Calculated properties

amorphous InGaZnO4 of low density (4.75 g/cm³), O atom (bonded to 1 In, 1 Ga and 1 Zn; 2.71 Å from the defect) at an O vacancy (charge +2; the missing O was bonded to 1 In, 1 Ga and 1 Zn; nearest metals Zn at 2.3 Å, In at 3.3 Å, Ga at 3.3 Å and In at 3.6 Å) by HSE06 on r2SCAN geometries (remark: such values missed their lab check; a learned potential made the glass) → electric quadrupole coupling constant C_Q of the O-17 nucleus 5.16 MHz